{"formula": "amorphous Sn67Zn33 oxide", "xc": "r²SCAN+rVV10", "remark": "a learned potential made the glass; this method failed its lab check; its conductivities tend to be low", "Allen–Feldman κ at 600 K [W m-1 K-1]": 0.901}
{"formula": "amorphous Ag–Te (14 at.% Ag and 86 at.% Te)", "xc": "r²SCAN+rVV10", "remark": "a learned potential made the glass; this method failed its lab check; its conductivities tend to be low", "Allen–Feldman κ at 100 K [W m-1 K-1]": 0.161, "Allen–Feldman κ at 150 K [W m-1 K-1]": 0.167, "Allen–Feldman κ at 200 K [W m-1 K-1]": 0.170, "Allen–Feldman κ at 250 K [W m-1 K-1]": 0.171, "Allen–Feldman κ at 400 K [W m-1 K-1]": 0.172, "Allen–Feldman κ at 500 K [W m-1 K-1]": 0.172}
{"formula": "amorphous Ga₀.₄In₀.₃₁Hf₀.₂₉Ox", "xc": "r²SCAN+rVV10", "remark": "a learned potential made the glass; this method failed its lab check; its conductivities tend to be low", "Allen–Feldman κ at 600 K [W m-1 K-1]": 0.904}
{"formula": "amorphous In₀.₇₄Hf₀.₂₆Ox", "xc": "r²SCAN+rVV10", "remark": "a learned potential made the glass; this method failed its lab check; its conductivities tend to be low", "Allen–Feldman κ at 100 K [W m-1 K-1]": 0.437, "Allen–Feldman κ at 150 K [W m-1 K-1]": 0.582, "Allen–Feldman κ at 200 K [W m-1 K-1]": 0.685, "Allen–Feldman κ at 250 K [W m-1 K-1]": 0.757, "Allen–Feldman κ at 400 K [W m-1 K-1]": 0.866, "Allen–Feldman κ at 500 K [W m-1 K-1]": 0.899}
{"formula": "amorphous Sb25As5Te45Se25", "xc": "r²SCAN+rVV10", "remark": "a learned potential made the glass; this method failed its lab check; its conductivities tend to be low", "Allen–Feldman κ at 600 K [W m-1 K-1]": 0.148}
{"formula": "amorphous indium zinc tin oxide (In₀.₇Zn₀.₂Sn₀.₁O₁.₄₅)", "xc": "r²SCAN+rVV10", "remark": "a learned potential made the glass; this method failed its lab check; its conductivities tend to be low", "Allen–Feldman κ at 600 K [W m-1 K-1]": 0.879}
{"formula": "amorphous Si₀.₅Mg₀.₂₇Y₀.₂₃Ox", "xc": "r²SCAN+rVV10", "remark": "a learned potential made the glass; this method failed its lab check; its conductivities tend to be low", "Allen–Feldman κ at 100 K [W m-1 K-1]": 0.436, "Allen–Feldman κ at 150 K [W m-1 K-1]": 0.611, "Allen–Feldman κ at 200 K [W m-1 K-1]": 0.730, "Allen–Feldman κ at 250 K [W m-1 K-1]": 0.813, "Allen–Feldman κ at 400 K [W m-1 K-1]": 0.951, "Allen–Feldman κ at 500 K [W m-1 K-1]": 0.998}
{"formula": "amorphous silicon zirconium oxide (Zr/(Si+Zr) = 0.09)", "xc": "r²SCAN+rVV10", "remark": "a learned potential made the glass; the cells have voids; this method failed its lab check; its conductivities tend to be low", "Allen–Feldman κ at 100 K [W m-1 K-1]": 0.416, "Allen–Feldman κ at 150 K [W m-1 K-1]": 0.576, "Allen–Feldman κ at 200 K [W m-1 K-1]": 0.686, "Allen–Feldman κ at 250 K [W m-1 K-1]": 0.767, "Allen–Feldman κ at 400 K [W m-1 K-1]": 0.913, "Allen–Feldman κ at 500 K [W m-1 K-1]": 0.967}
{"formula": "amorphous Ta74Ge26 oxide", "xc": "r²SCAN+rVV10", "remark": "a learned potential made the glass; this method failed its lab check; its conductivities tend to be low", "Allen–Feldman κ at 100 K [W m-1 K-1]": 0.343, "Allen–Feldman κ at 150 K [W m-1 K-1]": 0.455, "Allen–Feldman κ at 200 K [W m-1 K-1]": 0.534, "Allen–Feldman κ at 250 K [W m-1 K-1]": 0.593, "Allen–Feldman κ at 400 K [W m-1 K-1]": 0.698, "Allen–Feldman κ at 500 K [W m-1 K-1]": 0.734}
{"formula": "amorphous ZnAlInOx (Zn:Al:In = 80:15:5)", "xc": "r²SCAN+rVV10", "remark": "a learned potential made the glass; this method failed its lab check; its conductivities tend to be low", "Allen–Feldman κ at 100 K [W m-1 K-1]": 0.444, "Allen–Feldman κ at 150 K [W m-1 K-1]": 0.566, "Allen–Feldman κ at 200 K [W m-1 K-1]": 0.647, "Allen–Feldman κ at 250 K [W m-1 K-1]": 0.702, "Allen–Feldman κ at 400 K [W m-1 K-1]": 0.785, "Allen–Feldman κ at 500 K [W m-1 K-1]": 0.810}
{"formula": "amorphous Zr₀.₄₈Si₀.₂₆Hf₀.₁₇La₀.₀₉Ox", "xc": "r²SCAN+rVV10", "remark": "a learned potential made the glass; this method failed its lab check; its conductivities tend to be low", "Allen–Feldman κ at 100 K [W m-1 K-1]": 0.399, "Allen–Feldman κ at 150 K [W m-1 K-1]": 0.556, "Allen–Feldman κ at 200 K [W m-1 K-1]": 0.669, "Allen–Feldman κ at 250 K [W m-1 K-1]": 0.749, "Allen–Feldman κ at 400 K [W m-1 K-1]": 0.880, "Allen–Feldman κ at 500 K [W m-1 K-1]": 0.921}
{"formula": "amorphous As27Ge5Se68", "xc": "r²SCAN+rVV10", "remark": "a learned potential made the glass; this method failed its lab check; its conductivities tend to be low", "Allen–Feldman κ at 600 K [W m-1 K-1]": 0.141}
{"formula": "amorphous Hf₀.₅₅Al₀.₄₅Ox", "xc": "r²SCAN+rVV10", "remark": "a learned potential made the glass; this method failed its lab check; its conductivities tend to be low", "Allen–Feldman κ at 600 K [W m-1 K-1]": 1.10}
{"formula": "amorphous Ge–As–Se (14 at.% Ge, 8 at.% As and 78 at.% Se)", "xc": "r²SCAN+rVV10", "remark": "a learned potential made the glass; this method failed its lab check; its conductivities tend to be low", "Allen–Feldman κ at 100 K [W m-1 K-1]": 0.118, "Allen–Feldman κ at 150 K [W m-1 K-1]": 0.124, "Allen–Feldman κ at 200 K [W m-1 K-1]": 0.127, "Allen–Feldman κ at 250 K [W m-1 K-1]": 0.128, "Allen–Feldman κ at 400 K [W m-1 K-1]": 0.130, "Allen–Feldman κ at 500 K [W m-1 K-1]": 0.130}
{"formula": "amorphous Ga39Zn39In22 oxide", "xc": "r²SCAN+rVV10", "remark": "a learned potential made the glass; this method failed its lab check; its conductivities tend to be low", "Allen–Feldman κ at 600 K [W m-1 K-1]": 0.866}
{"formula": "amorphous As31Sb26S25Se18", "xc": "r²SCAN+rVV10", "remark": "a learned potential made the glass; this method failed its lab check; its conductivities tend to be low", "Allen–Feldman κ at 600 K [W m-1 K-1]": 0.160}
{"formula": "amorphous As–Te–Se (28 at.% As, 65 at.% Te and 7 at.% Se)", "xc": "r²SCAN+rVV10", "remark": "a learned potential made the glass; this method failed its lab check; its conductivities tend to be low", "Allen–Feldman κ at 100 K [W m-1 K-1]": 0.123, "Allen–Feldman κ at 150 K [W m-1 K-1]": 0.127, "Allen–Feldman κ at 200 K [W m-1 K-1]": 0.129, "Allen–Feldman κ at 250 K [W m-1 K-1]": 0.130, "Allen–Feldman κ at 400 K [W m-1 K-1]": 0.130, "Allen–Feldman κ at 500 K [W m-1 K-1]": 0.131}
{"formula": "amorphous La₀.₅Ta₀.₅Ox", "xc": "r²SCAN+rVV10", "remark": "a learned potential made the glass; this method failed its lab check; its conductivities tend to be low", "Allen–Feldman κ at 100 K [W m-1 K-1]": 0.383, "Allen–Feldman κ at 150 K [W m-1 K-1]": 0.502, "Allen–Feldman κ at 200 K [W m-1 K-1]": 0.588, "Allen–Feldman κ at 250 K [W m-1 K-1]": 0.649, "Allen–Feldman κ at 400 K [W m-1 K-1]": 0.746, "Allen–Feldman κ at 500 K [W m-1 K-1]": 0.776}
{"formula": "amorphous Si-Al-O-N (cation ratio Si:Al = 95:5, N/(N+O) = 0.5)", "xc": "r²SCAN+rVV10", "remark": "a learned potential made the glass; this method failed its lab check; its conductivities tend to be low", "Allen–Feldman κ at 600 K [W m-1 K-1]": 1.48}
{"formula": "amorphous Si-Sr-O-N (cation ratio Si:Sr = 75:25, N/(N+O) = 0.67)", "xc": "r²SCAN+rVV10", "remark": "a learned potential made the glass; this method failed its lab check; its conductivities tend to be low", "Allen–Feldman κ at 600 K [W m-1 K-1]": 0.997}
{"formula": "amorphous Zr₀.₅La₀.₃Hf₀.₂Ox", "xc": "r²SCAN+rVV10", "remark": "a learned potential made the glass; this method failed its lab check; its conductivities tend to be low", "Allen–Feldman κ at 100 K [W m-1 K-1]": 0.429, "Allen–Feldman κ at 150 K [W m-1 K-1]": 0.595, "Allen–Feldman κ at 200 K [W m-1 K-1]": 0.712, "Allen–Feldman κ at 250 K [W m-1 K-1]": 0.792, "Allen–Feldman κ at 400 K [W m-1 K-1]": 0.915, "Allen–Feldman κ at 500 K [W m-1 K-1]": 0.951}
{"formula": "amorphous hafnium silicon zirconium oxide (Si/(Hf+Si+Zr) = 0.27, Zr/(Hf+Si+Zr) = 0.11)", "xc": "r²SCAN+rVV10", "remark": "a learned potential made the glass; this method failed its lab check; its conductivities tend to be low", "Allen–Feldman κ at 100 K [W m-1 K-1]": 0.353, "Allen–Feldman κ at 150 K [W m-1 K-1]": 0.483, "Allen–Feldman κ at 200 K [W m-1 K-1]": 0.580, "Allen–Feldman κ at 250 K [W m-1 K-1]": 0.652, "Allen–Feldman κ at 400 K [W m-1 K-1]": 0.773, "Allen–Feldman κ at 500 K [W m-1 K-1]": 0.813}
{"formula": "amorphous germanium silicon oxide (Si/(Ge+Si) = 0.5)", "xc": "r²SCAN+rVV10", "remark": "a learned potential made the glass; this method failed its lab check; its conductivities tend to be low", "Allen–Feldman κ at 100 K [W m-1 K-1]": 0.399, "Allen–Feldman κ at 150 K [W m-1 K-1]": 0.511, "Allen–Feldman κ at 200 K [W m-1 K-1]": 0.580, "Allen–Feldman κ at 250 K [W m-1 K-1]": 0.627, "Allen–Feldman κ at 400 K [W m-1 K-1]": 0.710, "Allen–Feldman κ at 500 K [W m-1 K-1]": 0.740}
{"formula": "amorphous B75Si25 at 2.494 g/cm³", "xc": "r²SCAN+rVV10", "remark": "a learned potential made the glass; this method failed its lab check; its conductivities tend to be low", "Allen–Feldman κ at 600 K [W m-1 K-1]": 1.21}
{"formula": "amorphous Al₀.₇Nb₀.₂₄La₀.₀₆Ox", "xc": "r²SCAN+rVV10", "remark": "a learned potential made the glass; this method failed its lab check; its conductivities tend to be low", "Allen–Feldman κ at 100 K [W m-1 K-1]": 0.440, "Allen–Feldman κ at 150 K [W m-1 K-1]": 0.662, "Allen–Feldman κ at 200 K [W m-1 K-1]": 0.830, "Allen–Feldman κ at 250 K [W m-1 K-1]": 0.955, "Allen–Feldman κ at 400 K [W m-1 K-1]": 1.17, "Allen–Feldman κ at 500 K [W m-1 K-1]": 1.24}
{"formula": "amorphous As–P–Te–Se (18 at.% As, 9 at.% P, 21 at.% Te and 52 at.% Se)", "xc": "r²SCAN+rVV10", "remark": "a learned potential made the glass; this method failed its lab check; its conductivities tend to be low", "Allen–Feldman κ at 600 K [W m-1 K-1]": 0.138}
{"formula": "amorphous In₀.₆₂Sn₀.₂₄W₀.₁₄Ox", "xc": "r²SCAN+rVV10", "remark": "a learned potential made the glass; this method failed its lab check; its conductivities tend to be low", "Allen–Feldman κ at 600 K [W m-1 K-1]": 0.830}
{"formula": "amorphous Ge–As–Se–S (23 at.% Ge, 7 at.% As, 39 at.% Se and 31 at.% S)", "xc": "r²SCAN+rVV10", "remark": "a learned potential made the glass; this method failed its lab check; its conductivities tend to be low", "Allen–Feldman κ at 600 K [W m-1 K-1]": 0.149}
{"formula": "amorphous As–Te–Se (37 at.% As, 40 at.% Te and 23 at.% Se)", "xc": "r²SCAN+rVV10", "remark": "a learned potential made the glass; this method failed its lab check; its conductivities tend to be low", "Allen–Feldman κ at 600 K [W m-1 K-1]": 0.133}
{"formula": "amorphous Ga–Se (13 at.% Ga and 87 at.% Se)", "xc": "r²SCAN+rVV10", "remark": "a learned potential made the glass; this method failed its lab check; its conductivities tend to be low", "Allen–Feldman κ at 100 K [W m-1 K-1]": 0.133, "Allen–Feldman κ at 150 K [W m-1 K-1]": 0.140, "Allen–Feldman κ at 200 K [W m-1 K-1]": 0.143, "Allen–Feldman κ at 250 K [W m-1 K-1]": 0.145, "Allen–Feldman κ at 400 K [W m-1 K-1]": 0.146, "Allen–Feldman κ at 500 K [W m-1 K-1]": 0.147}
{"formula": "amorphous Ti91Si9 oxide", "xc": "r²SCAN+rVV10", "remark": "a learned potential made the glass; this method failed its lab check; its conductivities tend to be low", "Allen–Feldman κ at 600 K [W m-1 K-1]": 1.37}
{"formula": "amorphous ZrTaSiOx (Zr:Ta:Si = 85:9:6)", "xc": "r²SCAN+rVV10", "remark": "a learned potential made the glass; this method failed its lab check; its conductivities tend to be low", "Allen–Feldman κ at 600 K [W m-1 K-1]": 1.16}